Simulation summary

We ran GGA-PBEsol on the point defect V_Cd× (site 2 of 5) in trigonal Cd₅ZnS₃Se₃ (No. 156) (36-atom cell, chemical potentials of the pure elements) (remark: doubtful) and found that its formation enthalpy is 3.16 eV. We ran GAM on the point defect V_Ba× in cubic double perovskite Ba₂LuBiO₆ (30-atom cell, chemical potentials of the pure elements) (remark: doubtful: it includes the strain energy of another functional's geometry) and found that its formation enthalpy is 7.69 eV. We ran HSE06 hybrid DFT on a neutral P vacancy (site 1 of 4) in In7GaP4As4 (R3m) (48-atom cell, from the pure elements) (remark: doubtful: it includes the strain energy of another functional's geometry) and found that its formation enthalpy is 3.12 eV. When the point defect V_Ta× in cubic intermetallic Ta₃Ru (No. 223) (in the tantalum-rich limit, using a cell of 32 atoms) is calculated with PET-OMat-S (machine-learned potential), the formation enthalpy is 2.88 eV. When the point defect Al_Cd× in cubic Cd₄Al₆O₁₂S (No. 217) (46-atom cell, chemical potentials of the pure elements) is calculated with MS1 (remark: doubtful: it includes the strain energy of another functional's geometry), the formation enthalpy is -1.61 eV. We ran MS0 on a neutral F interstitial in Cd3S2Se (P63mc) (36-atom cell, from the pure elements) (remark: doubtful: it includes the strain energy of another functional's geometry) and found that its formation enthalpy is -1.09 eV. We ran vdW-DF2 on the point defect Oᵢ× in tetragonal intermetallic Sr₂Pd₃AgBi₄ (No. 115) (30-atom cell, chemical potentials of the pure elements) (remark: doubtful: it includes the strain energy of another functional's geometry) and found that its formation enthalpy is -1.88 eV. We ran GGA-PBEsol on a neutral Ga vacancy in Ti2GaC (R-3m) (64-atom cell, from the pure elements) and found that its formation enthalpy is 2.28 eV. We ran PET-OMat-S (machine-learned potential) on the point defect Sc_Hf× in trigonal scandium hafnium boride ScHf₂B₆ (No. 162) (27-atom cell, chemical potentials of the pure elements) and found that its formation enthalpy is 0.51 eV. When a neutral Si vacancy (6-fold site) in Sc3Si5 (P31m) (24-atom cell, Sc-rich) is calculated with rMS-RPBEl (remark: doubtful: it includes the strain energy of another functional's geometry), the formation enthalpy is -0.32 eV. We ran DFT-LDA on a neutral Ba vacancy (next to 2 Cu and 10 Ge) in Ba2CuGe3 (Fmmm) (24-atom cell, from the pure elements) (remark: doubtful: it includes the strain energy of another functional's geometry) and found that its formation enthalpy is 3.63 eV. We ran AM05 on the point defect Mgᵢ× in orthorhombic intermetallic MgSc₂In (No. 47) (32-atom cell, chemical potentials of the pure elements) (remark: doubtful: it includes the strain energy of another functional's geometry) and found that its formation enthalpy is 2.77 eV. When the point defect V_Pt× (site 4 of 4) in tetragonal intermetallic Y₂Pt₉Ag (No. 123) (24-atom cell, chemical potentials of the pure elements) is calculated with r2SCAN+rVV10 (remark: doubtful: it includes the strain energy of another functional's geometry), the formation enthalpy is 1.26 eV. We ran HSE06 hybrid DFT on the point defect V_Zr× (site 1 of 4) in rhombohedral zirconium boride Zr₂B (No. 160) (in the zirconium-rich limit, using a cell of 24 atoms) (remark: doubtful: it includes the strain energy of another functional's geometry) and found that its formation enthalpy is 4.47 eV. We ran PET-MAD-S 1.6 (machine-learned potential) on the point defect V_Ti× (site 3 of 3) in hexagonal HfTi₆SiC₄ (No. 187) (48-atom cell, chemical potentials of the pure elements) and found that its formation enthalpy is 7.14 eV. We ran GGA-PBEsol on a neutral Mo-on-Nb antisite (site 1 of 4) in Nb7Mo (P4/mmm) (32-atom cell, Mo-rich) and found that its formation enthalpy is -0.25 eV. When the point defect V_Cu× in monoclinic cesium copper cadmium selenide CsCuCdSe₂ (No. 12) (30-atom cell, chemical potentials of the pure elements) is calculated with optPBE-vdW (remark: doubtful: it includes the strain energy of another functional's geometry), the formation enthalpy is 1.05 eV. When the point defect V_Cu× in cubic calcium copper tin oxide CaCu₃Sn₄O₁₂ (No. 204) (40-atom cell, chemical potentials of the pure elements) is calculated with r2SCAN+D3(BJ)-ATM, the formation enthalpy is 3.73 eV. We ran GGA-PBEsol on the point defect Te_Se× (next to 4 Zn) in triclinic Hg₂Zn₅Se₂Te₅ (No. 1) (28-atom cell, chemical potentials of the pure elements) and found that its formation enthalpy is 0.41 eV. When a neutral N interstitial in Sc6ZrS8 (Fm-3m) (30-atom cell, from the pure elements) is calculated with GGA-PBEsol, the formation enthalpy is 1.33 eV. We ran HSE06 hybrid DFT on the point defect V_P× (site 1 of 3) in monoclinic In₅GaP₃As₃ (No. 6) (24-atom cell, chemical potentials of the pure elements) (remark: doubtful: it includes the strain energy of another functional's geometry) and found that its formation enthalpy is 2.71 eV. When the point defect Hf_Al× in tetragonal intermetallic HfFe₂Al (No. 123) (32-atom cell, chemical potentials of the pure elements) is calculated with GGA-PBEsol, the formation enthalpy is 0.10 eV. We ran MACE-MPA-0 (machine-learned potential) on the point defect Hᵢ× in rhombohedral tin germanide SnGe₆ (No. 166) (in the germanium-rich limit, using a cell of 42 atoms) and found that its formation enthalpy is 0.88 eV. When the point defect Nb_Ba× (site 1 of 2) in rhombohedral barium bismuth niobium oxide Ba₂BiNbO₆ (No. 146) (30-atom cell, chemical potentials of the pure elements) is calculated with GGA-PBEsol (remark: doubtful: the cells may differ in a second way, such as a distortion that only some of them made, so their differences needn't come from the stated change), the formation enthalpy is 2.10 eV. We ran HSE06 hybrid DFT on a neutral Al vacancy (site 4 of 5) in NiAg4Al5 (Pm) (40-atom cell, from the pure elements) (remark: doubtful: it includes the strain energy of another functional's geometry) and found that its formation enthalpy is 0.58 eV. When the point defect V_F× in trigonal silver iridium fluoride Ag₂IrF₆ (No. 162) (27-atom cell, chemical potentials of the pure elements) is calculated with DFT-LDA (remark: doubtful: it includes the strain energy of another functional's geometry), the formation enthalpy is 4.63 eV. When the point defect V_H× in trigonal rubidium magnesium iron hydride Rb₂MgFeH₆ (No. 164) (60-atom cell, chemical potentials of the pure elements) is calculated with HSE06 hybrid DFT, the formation enthalpy is 1.44 eV. When the point defect V_Pt× (site 1 of 5) in tetragonal intermetallic WRhPt₁₄ (No. 123) (32-atom cell, chemical potentials of the pure elements) is calculated with HSE06 hybrid DFT (remark: doubtful: it includes the strain energy of another functional's geometry), the formation enthalpy is 1.24 eV. When a neutral In vacancy in In2PbMnCl6 (R-3) (30-atom cell, from the pure elements) is calculated with GGA-PBEsol, the formation enthalpy is 1.03 eV. We ran optB88-vdW on the point defect V_Ir× in rhombohedral intermetallic Hf₂IrAl₃ (No. 166) (24-atom cell, chemical potentials of the pure elements) (remark: doubtful: it includes the strain energy of another functional's geometry) and found that its formation enthalpy is 3.25 eV. When the point defect V_Y× in tetragonal yttrium ruthenium cobalt silicide Y₂RuCoSi₂ (No. 115) (24-atom cell, chemical potentials of the pure elements) is calculated with GGA-PBEsol, the formation enthalpy is 3.58 eV. When the point defect V_Ca× in dolomite-type CaB₂SnO₆ (40-atom cell, chemical potentials of the pure elements) is calculated with HSE06 hybrid DFT (remark: doubtful: it includes the strain energy of another functional's geometry), the formation enthalpy is 12.76 eV.